Simulation summary

Compound; Symmetry; Case; Functional; Remark; Result
MoTe2; P-6m2, hexagonal; (0001)-oriented surface, outermost layer Te, subsurface Mo, Te, Te, Mo, Te and Te; r²SCAN+rVV10; -; "cleavage energy 15.1 meV/Å²; mean of the two principal surface stresses (tension positive) 0.0 N/m"
Ga2O3; Pbcn, orthorhombic; vacancy on the Ga sublattice; r²SCAN with HSE06 band edges; further charges may be stable; "triple acceptor level (3-/2-) above Ev 2.38 eV; triple acceptor level (3-/2-) below Ec 1.92 eV"
Sr3CoNb2O9; C2/m, monoclinic; (2 0 1)-oriented surface, outermost layer Sr2O2 (out of Sr3O3), subsurface CoNb2O6, from the bulk band edges; r²SCAN+U; -; IP 3.4 eV
Hf0.125Zr0.875SiO4; I41/amd, tetragonal; random-alloy phase; r²SCAN; -; formation energy per atom -3.4 eV per atom
Rb2WO4; C2/m, monoclinic; O self-interstitial; r²SCAN with HSE06 band edges; -; emission FWHM at 300 K for hole capture in charge state -1 0.84 eV
InGaZnO4; P2/m; Ge migration by the interstitial mechanism, ordered crystalline, charge +2; r²SCAN; -; "Em along [0 1 0] 1.54 eV; activation barrier for migration along the (0 0 1) plane (upper bound) 1.67 eV; three-dimensional diffusion barrier (upper limit) 3.84 eV"
K3GdAs2S8; C2/c, monoclinic; (1 1 0)-oriented surface, outermost layer K, subsurface As, from the bulk band edges; r²SCAN+rVV10; -; electron affinity (EA) 3.8 eV
Cu2As; P4/nmm, tetragonal; (0 0 1)-oriented surface, outermost layer Cu, subsurface As; r²SCAN; -; surface energy per unit area 0.7 J m⁻²